subsurface interstitial F under the N-terminated ε-TaN(10$\bar{1}$1) surface, 1.2 F nm⁻², minimum-energy subsurface site no deeper than 2.15 Å
functional: rev-vdW-DF2
remark: metastable, as a structure with a displaced host atom lies lower
F vibrational frequency (lowest of three modes, frozen lattice): 483 cm-1
median of the three fluorine vibration frequencies in the rigid-lattice approximation: 520 cm-1
frequency ν of the stiffest of the three localized F modes with the host held fixed: 524 cm-1